Computed values

When the gas-phase reaction Ti(iPr)4 → TiH(iPr)3 + propene is calculated with PBE0-D3(BJ) (remark: not checked against measurements), the ΔrH(298 K) is 128.5 kJ mol⁻¹ and the entropy change of the reaction at 298 K and 1 bar is 188 J/(mol K).

When the CsCl-type NiAl(110) / 4 atomic planes of bcc W(110) / CsCl-type NiAl(110) junction (lowest layer named first, shared in-plane supercell holding 4:6:4 surface cells, peak strain 2.9%, angle between close-packed rows across the lower interface 16°, across the upper 16°) is calculated with r2SCAN meta-GGA (remark: an idealized interface), the interlayer spacing (between the lower NiAl and the W) is 2.27 Å, the shortest Al–W distance across the interface between the lower NiAl and the W layer is 2.69 angstrom and the shortest Ni–W distance across the interface between the lower NiAl and the W layer is 2.58 angstrom.

We ran harmonic transition-state theory on r2SCAN+rVV10//rev-vdW-DF2 on the dissociation of adsorbed C2 into 2 C adatoms on Si-terminated CoSi2(111) (remark: the same calculation in rev-vdW-DF2 missed its lab check on barriers; the saddle has no imaginary mode on a rigid slab; the barrier may be too low, as DFT didn't follow the whole path) and found that its lg(k_fwd/s⁻¹) at 200 °C is -11.2, its lg(k_fwd/s⁻¹) at 300 °C is -7.0 and its lg(k_fwd/s⁻¹) at 400 °C is -4.1.

When the first transition state in the aqueous cleavage of the Si-O bond of Si(OH)2-O in the ring Si(OH)2O(SiH2O)4 (a cluster model of SiO2) by acid hydrolysis with H3O⁺ (3 further explicit waters, etchant at 1 mol/L, associative path; at this point: Si-O forms) is calculated with B3LYP-D4/C-PCM, the Si–O_LG distance (LG: leaving group) is 1.675 angstrom, the abs(ν_imag) is 98 1/cm, the bond-forming Si–O distance is 2.222 angstrom and the angle between the forming bond and the leaving-group bond is 174 degrees.

We ran optB88-vdW//rev-vdW-DF2 on the reaction Ir(CH2CHCHCH2)(Cp)* → Ir(CH2CHCCH2)(Cp)* + H* on Ir(111) (remark: the same calculation in rev-vdW-DF2 missed its lab check) and found that its activation energy from the adsorbed reactant is 0.33 eV and its transition-state energy relative to the gas-phase reactant is -0.74 eV.

We ran transition-state theory on r2SCAN+rVV10 on the reaction N-H* + GaMe3 → N-GaMe2* + CH4 (first ligand exchange) on Si(100)-(2×1), with one NH2 and one H on each dimer, and every NH2 on the same side of the row (1.18 nm² cell) (remark: this method missed its lab check on barriers) and found that its common logarithm of the reaction rate in s⁻¹ per open site under 1 Torr of reactant gas at 100 °C is -2.9, its common logarithm of the reaction rate in s⁻¹ per open site under 1 Torr of reactant gas at 200 °C is -2.2, its common logarithm of the reaction rate in s⁻¹ per open site under 1 Torr of reactant gas at 300 °C is -1.8, its common logarithm of the reaction rate in s⁻¹ per open site under 1 Torr of reactant gas at 400 °C is -1.5, its base-10 log of the elementary-step rate constant, in s⁻¹, from the adsorbed initial state at 100 °C is -1.5 and its base-10 log of the elementary-step rate constant, in s⁻¹, from the adsorbed initial state at 200 °C is 1.8.

When the gas-phase dissociation Ti(NHMe)4 → Ti(NHMe)3 + NHMe is calculated with PBE0-D3(BJ)//ωB97X-D3(BJ) (remark: not checked against measurements), the BDE(0 K) is 3.35 eV.

We ran r2SCAN meta-GGA on an O atom (bonded to 1 Ga and 3 Zn; 3.95 Å from the defect) at interstitial H (charge -1; as a hydroxyl; nearest metals Ga at 2.3 Å, Zn at 2.4 Å, Zn at 2.5 Å, Zn at 2.5 Å and In at 3.1 Å) in amorphous In-Ga-Zn oxide (In:Ga:Zn = 1:1:2) (remark: such values missed their lab check; a learned potential made the glass; it may ionize in a larger cell; metals trap two of the electrons, and in HSE06 such forms are almost never as stable as charge +1) and found that its ¹⁷O quadrupole coupling constant (C_Q) is 1.30 MHz and its η_Q is 0.39.

We ran rev-vdW-DF2//r2SCAN+rVV10 on the reaction HCl(g) → Cl(surface) + 1/2 H2(g) on rearranged form of bare C54-TiSi2(001), after adsorbing 11.5 Cl per nm² (in-plane supercell area: 1.57 nm2) (remark: not checked against measurements; a rebuilt layer, which a real surface needn't reach) and found that its mean ΔE_rxn from zero up to this coverage is -1.21 eV.

We ran r2SCAN on HSE06 geometries on Ge(Ga)-V(Ga) in gallium nitride GaN (charge -1, spin 1/2, about Cs symmetry, nucleus: N with 4 Ga at 1.94 to 1.98 Å, 2.97 Å from the atom with the most spin, mean of 2 alike) (remark: in a test radical the isotropic part was over 25% off the all-electron value) and found that its isotropic ¹⁴N hfcc is 4.97 MHz and its ¹⁴N dipolar HFCC A_dip (A∥ = A_iso + 2A_dip) is 2.19 MHz.

We ran transition-state theory on optB88-vdW//r2SCAN+rVV10 on the reaction [C6H5N]H* + Ru(EtCp)2 → [C6H5N]Ru(EtCp)* + EtCpH (Ru(EtCp)2 = bis(ethylcyclopentadienyl)ruthenium) at a full inhibitor layer of aniline (bound by aniline → C6H6N* + ½ H2; 2.0 per nm²) on bare Co(0001) (1.47 nm² cell, gas at 10 Pa) (remark: not checked against measurements; with estimated vibrations) and found that its base-10 logarithm of the unimolecular rate constant from the adsorbed state in s⁻¹ at 250 °C is -9.7.

We ran RPBE at r2SCAN's lattice on F on O's site next to Si on Hf's site in monoclinic HfO2 (P21/c) (charge +1, at a 3-fold site of O, C1 symmetry) and found that its average Si–O bond length over 2 bonds to the defect Si is 1.733 angstrom and its length of the shortest F–Hf bond at the defect center is 2.151 angstrom.

When an O atom (neighbours Zn at 1.99 Å (which has 4 O), In at 2.15 Å (4 O), In at 2.18 Å (5 O), In at 2.34 Å (6 O); 1.94 Å from the defect) at an O vacancy (charge +2; the missing O was bonded to 2 In and 2 Zn; nearest metals Zn at 2.0 Å, In at 2.2 Å, In at 2.5 Å, Zn at 2.6 Å and Ga at 3.1 Å) in non-crystalline InGaZnO4 (1 eV broadening applied, energy calibrant: measured ZnO peak) is calculated with r2SCAN with a full core hole (remark: not checked against measurements; a learned potential made the glass; includes a lasting rearrangement of the glass), the O K-edge absorption cross section at the 1st of 3 peaks is 1.15 Mb, the O K-edge XAS intensity at the top of peak 2 of 3 (as a cross section) is 0.71 Mb and the O K-edge XANES intensity at the top of peak 3 of 3 (as a cross section) is 0.36 Mb.

When the gas-phase dissociative ionization e⁻ + In(vinyl)3 → In(vinyl)2⁺ + C2H3 + 2 e⁻ is calculated with CCSD(T)//ωB97X-D3(BJ) (remark: not checked against measurements), the E_th (thermochemical, 0 K) is 9.12 eV.

When Al on C's site in C (Fd-3m) (charge -1, no free-carrier scattering, 1e20 defects/cm³) is calculated with r2SCAN + T-matrix and Boltzmann transport (remark: this method missed its lab check on dopants that give free carriers), the average defect scattering rate of 4 THz phonons from mass contrast alone is 0.071 ns⁻¹, the average defect scattering rate of 6 THz phonons from mass contrast alone is 0.42 ns⁻¹, the average defect scattering rate of 8 THz phonons from mass contrast alone is 1.6 ns⁻¹, the average defect scattering rate of 12 THz phonons from mass contrast alone is 18 ns⁻¹, the average defect scattering rate of 16 THz phonons from mass contrast alone is 95 ns⁻¹ and the average defect scattering rate of 24 THz phonons from mass contrast alone is 56 ns⁻¹.

When CoAl(110) slab with Al/Co termination and a NH3 adsorbate layer (periodic surface cell of 0.91 square nanometres) is calculated with harmonic free energies on RPBE//rev-vdW-DF2 (remark: not checked against measurements; rough, and ignores reactions), the equilibrium θ under NH3 (10 Pa, 200 °C) is 0.0 per nm², the equilibrium θ under NH3 (10 Pa, 300 °C) is 0.0 per nm² and the equilibrium θ under NH3 (10 Pa, 400 °C) is 0.0 per nm².